Calculated properties

third transition state in the aqueous cleavage of the Sn-O bond of Sn(OH)3-OGa(OH)2(H2O) (a cluster model of an oxide of In, Ga, Zn or Sn, such as IGZO or ITO) by oxalic acid, 3 further explicit waters, etchant at 1 mol/L, a path on which the metal first binds the new group; at this point: Sn-O breaks by ωB97M-V/SMD//B3LYP-D4 → intrinsic atomic orbital charge on the central Sn 2.01 e, intrinsic atomic orbital charge on the leaving O -0.91 e